SrCaYAgSe4 [P2/m] by LDA → cell volume per atom 24.5 Å³ per atom
Mg2TiPd9 [P4/mmm], neutral point defect Ti_Pd (site 1 of 4), 48 atoms per supercell by TM → DOS near E_F (about ±0.4 eV) 0.744 states/eV per atom